compound & space group & case & functional & remark & result \\
\hline
orthorhombic Ga2TeSe & No. 62 & isolated sheet, 1 monolayer & PET-OMat-S+D3(BJ) (machine-learned potential) & - & formation energy from the elements -0.4 eV per atom \\
Hf2FeIn & P4/mmm & (110) surface, 8.6 Å film & r2SCAN & - & WF 4.3 eV \\
tetragonal Ti2Al3(1 0 0) slab & No. 139 & 7.0 Å thick film & EAM (force field) & - & E_surf 1.2 J/m2 \\
hexagonal TiMoAlN & No. 186 & - & PBEsol & - & average DOS within approximately ±0.4 eV of the Fermi level 0.585 states/eV per atom \\
hexagonal BaAuSn(11-20) slab & No. 187 & 12.2 Å thick film & WC & doubtful: it includes the strain energy of another functional's geometry & E_surf 0.9 J/m2 \\
MnAl & Pm-3m & Be substituting for Mn, 25% Be & PBEsol & - & a-axis length 2.890 Å; mean distance between the dopant and its 8 nearest neighbours 2.503 Å; volume change per atom -2.409 % \\
tetragonal Sc4CoCu3(1 1 0) slab & No. 123 & 11.2 Å thick film & HSE06 & - & computed Eg 0.0 eV \\
B2 PdCu & - & Pt-for-Cu substitution, 12.5% Pt substitution & r²SCAN+SOC & - & average DOS within approximately ±0.4 eV of the Fermi level 0.723 states/eV per atom \\
WCoGe & P-62m & (10-10) surface, 20.7 Å film & r²SCAN+rVV10 & - & magnetic moment per atom 0.5 Bohr magnetons per atom \\
orthorhombic Ta5Pt(0 1 0) slab & No. 65 & 13.5 Å thick film & rMS-RPBEl & doubtful: it includes the strain energy of another functional's geometry & E_surf 2.9 J/m2 \\
cubic HfTiAl4 & No. 216 & Ga-for-Al substitution, substituted fraction x = 1/32 & SCAN+rVV10 & - & average DOS within approximately ±0.4 eV of the Fermi level 0.378 states/eV per atom \\
TiNb2 & Cmcm & (001) surface, 11.9 Å film & vdW-DF3-opt1 & - & average DOS within approximately ±0.2 eV of the Fermi level 1.421 states/eV per atom \\
tetragonal Pu2Pd2In(1 0 1) slab & No. 127 & 6.9 Å thick film & LDA & not the ground state; doubtful: it includes the strain energy of another functional's geometry & E_surf 1.5 J/m2 \\
tetragonal KNaCdSnS4 & No. 82 & Au-for-Cd substitution, substituted fraction x = 1/4 & LDA & - & total magnetic moment per cell 0.998 μB; largest local magnetic moment (spin contribution) 0.278 μB \\
monoclinic Pb7SSe5Te & No. 8 & neutral Se vacancy (site 1 of 5), 42-atom supercell & HSE06 & - & computed largest gap near EF 0.664 eV; computed energy gap between occupied and unoccupied states 0.664 eV \\
tetragonal Sc2RuSn(1 1 0) slab & No. 123 & 4.5 Å thick film & LDA & - & average DOS within approximately ±0.2 eV of the Fermi level 0.739 states/eV per atom \\